Computed values

When a surface Cu atom (bonded to O, and to N of the adsorbate; 0.4 Å below the adsorbate-free surface's top heavy atom) beside reacted SiH3(NiPr2) (split into C6H16NSi (on Cu and O) and H (on Cu)) on clean Cu₂O(111) (coverage 0.81 per nm²) is calculated with HSE06 ΔSCF on r2SCAN+rVV10 geometries (remark: its lab check passed, but had no case like this; another termination may be more stable; the surface is metastable, as it has a lower form; includes a rearrangement of the slab; other products may be lower; less sure for a transition metal in a compound), the core-level Cu 2p3/2 binding-energy shift (relative to the substrate's own line) is 0.55 eV.
We ran CCSD(T)//ωB97X-D3(BJ) on the gas-phase dissociative electron attachment e⁻ + InCl(NMe3) → In(NMe3)⁻ (as loosely held pieces) + Cl (remark: not checked against measurements) and found that its thermochemical threshold energy at 0 K is 4.55 eV.
When Ti interstitial in a-LaAlO₃ (charge +2, Fermi level at mid-gap, mean over cells' lowest sites) is calculated with r2SCAN (remark: not checked against measurements; a learned potential made the glass), the solution energy (against bulk Ti) is -1.81 eV and the solution energy (against a free Ti atom) is -6.45 eV.
When the aluminum recoil atom in aluminum fluoride (α-AlF3 structure, bonded to 6 F, 176-atom cell at 0 K, kicked along [0.3 0.7 -1 0.59], 9° from pointing at a bonded neighbour, on a line that passes 0.3 Å from the F atom 1.8 Å ahead, one trajectory after a recoil of 67.5 eV) is calculated with RPBE on r2SCAN geometries (remark: not checked against measurements), the potential energy over the perfect crystal's (at the trajectory's highest frame) is 45.80 eV.
We ran HSE06 band edges on the r2SCAN+rVV10 line-up on a short-circuited stack of SrO-ended SrRuO₃(001) bottom electrode, tetragonal P4mm PbTiO₃ (001) film and SrO-ended SrVO₃(001) top electrode (17 cation planes thick, ending in TiO2, cubic perovskite SrRuO3 and cubic perovskite SrVO3 strained to fit the film, abrupt single-domain model, polarized away from the top interface) (remark: this method missed its lab check; carriers spilled into the film in r2SCAN+rVV10, so barriers and fields reflect a pinned band edge, not the interface) and found that its electron barrier (interface that the polarization points away from) is 1.45 eV, its electron barrier (interface that the polarization points toward) is 0.18 eV, its hole barrier (interface that the polarization points away from) is 1.41 eV and its hole barrier (interface that the polarization points toward) is 2.68 eV.
When the band of the Si-O stretch of OH bonded to Si (2 modes per cell) at the reacting site before the step Mg-O-H* + Hf(NMe2)4 → Mg-O-Hf(NMe2)3* + HNMe2 (earlier: MgCp2 binds at O-H and loses Cp as CpH, then H2O replaces the grafted group's Cp with OH, releasing CpH) on α-cristobalite SiO₂(101) surface with 4.9 single silanol groups per nm² (1.6 nm² cell) is calculated with rev-vdW-DF2 (remark: not checked against measurements; other bonds also changed, which the equation doesn't show), the infrared intensity (per cell, field normal to the surface) is 150 km/mol.
We ran TASK on r2SCAN+rVV10 geometries on tin-doped 2H-WSe₂ (P63/mmc) at a doping level of 6.7×10²⁰ atoms/cm³ (4.17% W-site substitution) (bulk layered crystal, periodic array of neutral dopants, at the undoped r2SCAN+rVV10 lattice, site symmetry -6m2, no spin-orbit coupling) (remark: not checked against measurements; another form is close in energy, and other methods may prefer it) and found that its shift on doping of the fourth-lowest level into which the conduction band edge splits (majority spin) is 0.179 eV, its spectral weight of the fourth-lowest level into which the conduction band edge splits (majority spin) is 21 %, its shift on doping of the fifth-lowest level into which the conduction band edge splits (majority spin) is 0.295 eV and its spectral weight of the fifth-lowest level into which the conduction band edge splits (majority spin) is 8 %.
We ran LAK on r2SCAN geometries on BAs (F-43m) with 6.25% of the B atoms replaced by Be (2.3×10²¹ cm⁻³) (periodic array of neutral dopants, at the undoped r2SCAN lattice, no spin-orbit coupling) (remark: the same calculation in HSE06 missed its lab check) and found that its computed change in the band gap (undoped host with as many holes in jellium) is 0.036 eV, its optical effective mass (undoped host with as many holes in jellium) is 0.389 m_e and its unscreened plasma energy (undoped host with as many holes in jellium) is 2.84 eV.
When the band of the antisymmetric C-H stretch of CH3 bonded to Al (2 modes per cell) at the reacting site after the step AlMe2(OiPr) → AlMe(OiPr)* + Me* on Mo(110) (clean) (1.1 nm² cell) is calculated with r2SCAN+rVV10 (remark: the product may have lower forms), the mean length of the stretching bonds is 1.095 Å and the Cartesian force constant between the bond's two atoms (along the bond) is 29.9 eV/Å².
When an O atom (bonded to 1 In and 2 Ga; 3.58 Å from the defect) at an O vacancy (charge +2; the missing O was bonded to 1 In and 2 Ga; nearest metals Ga at 1.8 Å, In at 1.9 Å, Ga at 2.9 Å, Ga at 3.2 Å and In at 3.7 Å) in amorphous InGaO_x (In/Ga = 1/1) is calculated with r2SCAN (remark: not checked against measurements; a learned potential made the glass; without the cell's charged background, about 0.2 eV higher per unit of positive charge; with the core hole its sign may differ), the initial-state O 1s binding-energy shift (relative to its element's mean in the defect-free film) is 0.44 eV and the initial-state O 1s binding-energy shift (relative to the same atom without the defect) is 0.01 eV.
When the aqueous cleavage of the Si-H bond of Si(OSiH3)2(SiH3)-H (a cluster model of silicon's native oxide) by OH⁻ with N(CH3)4⁺ (3 further explicit waters, etchant at 1 mol/L, its parts already together, associative path) is calculated with LC-ωPBE-D3(BJ)/SMD//B3LYP-D4 (remark: this method missed its lab check; the change with temperature is unreliable), the log10 of the Eyring rate per bond in s⁻¹ (80 °C, 1 mol/L of preassociated etchant) is 6.2.
When the reaction O-H* + AlBr3 → O-AlBr2* + HBr (first ligand exchange) on hydroxylated HfO₂(1̄11) of the monoclinic phase, with 2.3 terminal and 2.3 bridging OH groups per nm² (1.31 nm² cell) is calculated with rev-vdW-DF2//r2SCAN+rVV10 (remark: r2SCAN+rVV10 missed its lab check on barriers; a lower path may exist; other bonds change too; the saddle covers only part of the step; the saddle may be that of another motion), the activation barrier (from the start of the path) is 1.03 eV, the transition-state energy (relative to the separated reactants) is -1.83 eV and the overall barrier (largest rise from any state to a later one, desorption included) is 1.13 eV.